DFT results

Compound; Symmetry; Case; Functional; Remark; Result; observed
WC-type molybdenum monocarbide; -; under +3.6% shear between [0001] and [11-20]; HSE06 hybrid DFT; -; calculated E_g 0.00 eV; unstrained MoC (NaCl type, Fm-3m): band gap 0 eV (a metal, no gap)
Sb2S3 (diantimony trisulfide); #11; -; MACE-MPA-0+D3(BJ) (machine-learned potential); -; formation energy from the elements -0.34 eV/atom; Sb2S3 (amorphous): formation enthalpy -35.2 kcal/mol, or -0.305 eV/atom (298 K, orange form)
ordered Ge1.5Si0.5C; #44; -; GFN1-xTB (tight binding); -; calculated E_g 0.00 eV; -
Zr3Ni; Pm-3n; -; r2SCAN meta-GGA; -; mean atomic volume 19.5 A^3/atom; -
Rh2YP2; #129; -; DFT-LDA; -; mean atomic volume 15.3 A^3/atom; -
NiAg8; #139; (001) biaxial strain, ε = +3%; HSE06 hybrid DFT; doubtful; mean density of states in a window of roughly ±0.2 eV centred on E_F 0.252 states/eV per atom; -
SnAlRu3Y; #194; (0001) biaxial strain, ε = +1.2%; r2SCAN+D3(BJ)-ATM; -; calculated E_g 0.00 eV; -
CsGeO6Cl; P312; -0.8% uniaxial strain along [11-20]; mBEEF; doubtful; hole effective mass m_h* harmonically averaged over directions 6.183 m_0; -